Calculated properties

- Q³ α-cristobalite SiO₂(101) surface (4.9 SiOH nm⁻²), band of the bend of OH bonded to Ru and Si (one mode per cell) at the reacting site before the step O-Ru(C5H5)* + H2O + H2O → O-Ru(OH)* + CpH + H2O (earlier: RuCp2 binds at O-H and loses Cp as CpH), 1.6 nm² cell: PBEsol (remark: such values missed their lab check in r2SCAN+rVV10) ν̃_harm 939 cm-1